formula	space group	case	lab value	functional	remark	result
gaseous InH2(NEt2)	-	name: (diethylamido)dihydridoindium	-	PBE0-D3(BJ)//ωB97X-D3(BJ)	not checked against measurements	vertical ionization energy 7.59 eV; adiabatic ionization energy 6.99 eV; adiabatic electron affinity 0.49 eV; anion vertical detachment energy 1.18 eV
gas-phase reaction Fe(CO)4(NCMe) → Fe(CO)4 + MeCN	-	NCMe: acetonitrile	-	a collision-limit estimate on ωB97M-V//PBE0-D3(BJ)	not checked against measurements; unsure, as CCSD(T) disagrees; a ground state's spin is unsure	log10 of an upper bound on the high-pressure rate constant in s⁻¹ (200 °C) 9.9; log10 of an upper bound on the high-pressure rate constant in s⁻¹ (300 °C) 11.5; log10 of an upper bound on the high-pressure rate constant in s⁻¹ (400 °C) 12.6
ZrF₄(100) in the β phase	-	reaction Zr* + 4 F* + 2 SiI4(g) → Zr vacancy + ZrF2I2(g) + 2 SiFI3(g) at a top Zr atom (originally bonded to 6 F), 1.54 nm² cell	-	RPBE//r²SCAN+rVV10	r2SCAN+rVV10 missed its lab check on which materials etch	overall reaction energy per atom removed 0.40 eV
(2×1)-reconstructed Si(100) surface with each dimer atom capped by a single H	-	band of the antisymmetric C-H stretch of CH3 bonded to Al (4 modes per cell) at the reacting site after the step Si-H* + AlMe3 → Si-AlMe2* + CH4, 1.2 nm² cell	-	rev-vdW-DF2	the product may have lower forms	mean length of the stretching bonds 1.104 Å
Pt₂Si (diplatinum silicide)	I4/mmm	(301) surface plane, outer planes as cut: Si/Pt/Pt/Si at depths of 0.0/0.3/1.0/1.3 Å, axes: 4.0 × 4.0 × 6.0 Å	Pt2Si (I4/mmm): work function = 5.6 eV (approximate mid-value of reported values)	rev-vdW-DF2	not checked against measurements	work function 5.18 eV
Rh	Fm-3m	free-standing 0.98 nm diameter [100] nanowire, 21 atoms per repeat, 300 K, current along the wire	-	DFT-r2SCAN	not checked against measurements; magnetic here, unlike the bulk, perhaps spuriously; functionals differ widely on its moments	ballistic conductance 11.0 G₀; ballistic conductance per cross-sectional area 1.12 ×10¹⁵ S/m²; ratio to the bulk's ballistic conductance per area 0.472; ratio to the bulk's conductivity (at the same constant relaxation time) 0.150; share of the ballistic conductance in the better-conducting spin channel 51 %
In-Ga-Zn oxide (amorphous, 1:1:2 metal atomic ratio)	-	In atom (bonded to 5 O at 2.08 to 2.31 Å), defect-free, quenched sample 4	-	DFT-r2SCAN	such values missed their lab check, which had only other elements; a learned potential made the glass	quadrupole coupling C_Q of ¹¹⁵In 179 MHz; field-gradient asymmetry η 0.83
α-quartz SiO2(0001) with 9.7 F per nm²	-	surface F atom (bonded to Si; level with the surface's top heavy atom; one of 7 alike)	-	r²SCAN on r²SCAN+rVV10 geometries	-	Bader charge of F (ground state) -0.82 e; Bader charge of F (with the core hole, counting its charge) 0.02 e
BP (boron phosphide)	F4̄3m	Ge replacing P at the coherent twin interface with (111) twin plane, a rotation twin, charge -1, relative to its site in the bulk on the polar fault's lower-energy side	-	r²SCAN (VASP)	not checked against measurements; uncertain by about 0.005 eV from the potential step across the fault	site energy (1.0 Å from the fault's middle towards the cation face, in hexagonal stacking) -0.084 eV; site energy (1.6 Å from the fault's middle towards the anion face, in cubic stacking) 0.016 eV; site energy (3.6 Å from the fault's middle towards the cation face, in cubic stacking) -0.003 eV; site energy (4.3 Å from the fault's middle towards the anion face, in cubic stacking) 0.047 eV; site energy (6.9 Å from the fault's middle towards the anion face, in cubic stacking) 0.046 eV
clean m-HfO₂(001)	-	reacted EtSH (split into C2H5S (on Hf) and H (on O)), coverage 0.95 per nm²	-	r²SCAN on r²SCAN+rVV10 geometries	the surface is metastable, as it has a lower form; other products may be lower	shift of the vacuum level by the adsorbate (relative to the adsorbate-free surface) -0.49 eV
vdW stack of 4 WSe₂ layers in AbA-BaB-AcA-CaC registry	-	sites lettered from the bottom, anions in capitals	-	r²SCAN+rVV10	not checked against measurements	valence band maximum relative to the vacuum above (at Γ) -5.104 eV; share of the valence band maximum on layer 1 from the bottom 6 %; share of the valence band maximum on layer 2 from the bottom 33 %; share of the valence band maximum on layer 3 from the bottom 47 %; share of the valence band maximum on layer 4 from the bottom 14 %; conduction band minimum relative to the vacuum above (at 0.53 of the way from Γ to K) -3.842 eV
aqueous oxidation of the Si-H bond of Si(SiH3)2F-H (a cluster model of silicon) by H2O2 with HF	-	3 further explicit waters, etchant at 1 mol/L, its parts already together, one-step oxidation	-	r²SCAN-D4/SMD//B3LYP-D4	this method missed its lab check	Gibbs energy barrier at 25 °C (largest rise from the reactants or any minimum reached first) 62.1 kJ/mol; log10 of the Eyring rate per bond in s⁻¹ (25 °C, 1 mol/L of preassociated etchant) 1.9